Simulation summary

Formula & Symmetry & Case & Method & Result \\
\hline
Hf5ZrSe3 & R3 & - & HISS & volume 21 Å³ per atom \\
wolframite InNbO$_{4}$ & - & ε_[010] = +1.5%, uniaxial & GW (G0W0 from HSE06) & calculated smallest direct gap 5.313 eV; median energy of the optical transitions 9.340 eV \\
C$_{23}$H$_{6}$F$_{10}$O$_{2}$S$_{2}$ & P$\bar{1}$ & P = 1 GPa & HSE06+D3(BJ) & calculated band gap 1.9 eV \\
ordered Ba$_{3}$Si$_{0.5}$Ge$_{0.5}$O & P4/mmm & - & HSE & volume 31 Å³ per atom \\